First-principles data

TASK gives Ti₂FeLiO₆ [R3, no. 146] (remark: not the ground state) a magnetic moment per atom of 0.50 μB/atom.
HSE06 predicts that a (110) slab of ZnMgTe₂ (about 11 Å thick, with Se for the outermost Te) has a calculated direct band gap of 2.611 eV.
HSE12s predicts that the (001) surface of CaMg2Cu2 [C2/m] (10.0 Å film) has an E_vac − EF of 3.30 eV.
r2SCAN+SOC gives Ga₅Mg₆N [R3̄c, no. 167] a mean density of states in a window of roughly ±0.4 eV centred on EF of 0.253 states/eV per atom.
HSE06 gives Cd₃MgSSe₃(010) [Cm, no. 8] (6.4 Å film) a specific surface energy of 0.36 J m-2.
HSE06 predicts that GaIn₄P₅ [I4̄, no. 82] has an a of 9.185 Å, a cell parameter along the c axis of 5.815 Å, a crystallographic density Dx of 4.629 g cm⁻³, a mean distance to the closest neighbouring atom of 2.464 Å and a shortest interatomic distance of 2.385 Å.
HSE06 predicts that Mg₄RbCs₃P₄ [I4mm, no. 107] has a calculated band gap of 2.24 eV.
WC predicts that In₄TeS₃ [Pm, no. 6] (remark: doubtful: it includes the strain energy of another functional's geometry) has a formation enthalpy of -0.44 eV atom⁻¹.